Simulation summary

DFT-r2SCAN predicts that Pt₆La₂P₃ [No. 141] has a mean Bader charge (La) of 1.71 e, a mean Bader charge (Pt) of -0.50 e and a mean Bader charge (P) of -0.13 e.
DFT-r2SCAN predicts that SnPd₂BaSb [No. 129] has a mean Bader charge (Ba) of 1.30 e, a mean Bader charge (Pd) of -0.71 e, a mean Bader charge (Sn) of 0.19 e and a mean Bader charge (Sb) of -0.07 e.
DFT-r2SCAN gives AgCu₄Pd₁₅ [No. 123] a mean Bader charge (Pd) of -0.09 e, a mean Bader charge (Cu) of 0.31 e and a mean Bader charge (Ag) of 0.16 e.
DFT-r2SCAN predicts that SnIn₂Pt₃Ce₃ [No. 38] has a mean Bader charge (Ce) of 1.50 e, a mean Bader charge (Pt) of -1.59 e, a mean Bader charge (In) of 0.14 e and a mean Bader charge (Sn) of -0.01 e.
DFT-r2SCAN predicts that Al₃InLa [No. 74] has a mean Bader charge (La) of 1.21 e, a mean Bader charge (In) of -0.55 e and a mean Bader charge (Al) of -0.22 e.
r²SCAN+U predicts that Pu(OH)2Cl [P21/m] has a mean Bader charge (Pu) of 2.20 e, a mean Bader charge (O) of -1.29 e, a mean Bader charge (H) of 0.58 e and a mean Bader charge (Cl) of -0.77 e.
DFT-r2SCAN predicts that Nb₁₀CaO₁₈ [No. 7] has a mean Bader charge (Ca) of 1.68 e, a mean Bader charge (Nb) of 2.10 e and a mean Bader charge (O) of -1.26 e.
r²SCAN+rVV10 predicts that YPb₂LiTe₄ [No. 10] has a mean Bader charge (Li) of 0.90 e, a mean Bader charge (Pb) of 0.81 e, a mean Bader charge (Y) of 1.85 e and a mean Bader charge (Te) of -1.09 e.
r²SCAN+rVV10 gives Sr3CaTe4 [Cmmm] a mean Bader charge (Sr) of 1.48 e, a mean Bader charge (Ca) of 1.50 e and a mean Bader charge (Te) of -1.48 e.
DFT-r2SCAN predicts that Sr2Rh3Ir [R-3m] has a mean Bader charge (Sr) of 1.30 e, a mean Bader charge (Rh) of -0.59 e and a mean Bader charge (Ir) of -0.84 e.
DFT-r2SCAN predicts that CuCr4GeS8 [F-43m] has a mean Bader charge (Cu) of 0.59 e, a mean Bader charge (Cr) of 1.40 e, a mean Bader charge (Ge) of 1.11 e and a mean Bader charge (S) of -0.91 e.
DFT-r2SCAN predicts that AlGaSr₃Ge₂ [No. 44] has a mean Bader charge (Sr) of 1.33 e, a mean Bader charge (Ga) of -1.04 e, a mean Bader charge (Al) of 0.83 e and a mean Bader charge (Ge) of -1.89 e.